Task: estimate the r2SCAN+D3(BJ)-ATM result for ordered Mg0.25Cd0.75Se0.75S0.25 in R3m.
Answer: energy of formation -0.95 eV per atom

Task: estimate the LDA result for zinc-blende SiGe in F-43m (+0.5% biaxial strain in the (111) plane).
Answer: energy relative to the unstrained cell 0.641 meV/atom and mean in-plane stress, positive in tension 0.946 GPa

Task: estimate the TPSSh result for ordered KSbS0.5TeSe0.5 in P1.
Answer: calculated band gap 1.68 eV

Q: What does r2SCAN+D3(BJ) give for CsRb5Cl2Br4 in C2/m?
A: The energy of formation is -2.19 eV per atom.

Q: What does HSE12 give for CaTaO3 in R3c?
A: The calculated band gap is 0.00 eV.

Q: What does r2SCAN+D3(BJ) give for K3BiF6 in R3 (remark: doubtful: it includes the strain energy of another functional's geometry)?
A: The energy of formation is -2.86 eV per atom.

Q: What does AM05 give for ordered Hf0.5Zr0.5GeSb in Imma (remark: doubtful: it includes the strain energy of another functional's geometry)?
A: The energy of formation is -0.61 eV per atom.

Q: What does r2SCAN give for NiCo2Ge2 in P3m1?
A: The density of states within about 0.2 eV of the Fermi level is 0.814 states/eV per atom, the Drude plasma energy (mean over directions) is 4.052 eV, the Drude plasma energy (in the basal plane) is 4.471 eV, the Drude plasma energy (along c) is 3.046 eV, the resistivity times mean free path, ρλ (mean over directions) is 10.66 10⁻¹⁶ Ω m² and the resistivity times mean free path, ρλ (in the basal plane) is 8.777 10⁻¹⁶ Ω m².

Task: estimate the HSEsol result for HfTi2V6Mn3 in Immm.
Answer: calculated band gap 0.00 eV

Task: estimate the PBEsol result for V2WRh in P4/mmm.
Answer: energy of formation -0.20 eV per atom

Q: What does HSE06+D3(BJ) give for TaTi2S5Se in P3m1?
A: The calculated band gap is 0.00 eV.

Q: What does RS-DDH give for SrCa3O4 in Pm-3m (+1% biaxial strain in the (001) plane)?
A: The calculated band gap is 5.97 eV.